Computed values

Compound  Space group  Functional  Result
Cs₂Cu₃F₈  C2/m  r2SCAN shifted to the HSE06 gap  real part of the refractive index at 589 nm with the electric field 41° off the a axis 1.46; n(589 nm) at 26° from c 1.50; refractive index n along [010] at λ = 589 nm 1.52
C30H35N3O4  P1  r2SCAN+rVV10 shifted to the HSE06 gap  n(589 nm) at 35° from c 1.65; principal refractive index at 589 nm (41° from b) 1.74; real part of the refractive index at 589 nm with the electric field 25° off the a axis 1.89